DFT results

- Fe5(TeO3)6Cl2 (space group P1): r2SCAN+U+rVV10 K0 66 GPa
- Nd2Co2Al (space group Immm): r²SCAN K0 72 GPa
- Tl2InSn2Cl7 (space group Imm2): r2SCAN+rVV10 number of 6s electrons per thallium atom in filled states 1.9, Tl 6s-band center vs. VBM (occupied states) -4.09 eV, number of 6p electrons per thallium atom in filled states 0.8, number of 5s electrons per indium atom in filled states 2.0, In 5s-band center vs. VBM (occupied states) -2.48 eV, number of 5p electrons per indium atom in filled states 0.6
- Cs2Cr4O13 (space group P21/c): r²SCAN conduction-band effective mass 48.00 m_e
- Na2Cr2SiS6 (space group C2/m): r²SCAN average QTAIM charge of Na 0.86 e, average QTAIM charge of Cr 1.42 e, average QTAIM charge of Si 2.49 e, average QTAIM charge of S -1.17 e
- SrMgF4 (space group P21/c): r²SCAN ΔHf -3.96 eV per atom
- Mg5Ag2Ga (space group Pbam): r²SCAN CIELAB lightness L* 92, color coordinate a* 0.00, b* 0.00, CIE 1976 a,b chroma 0.00
- LiTlBi2O6 (space group R3): r²SCAN r2SCAN band gap without spin-orbit coupling 1.11 eV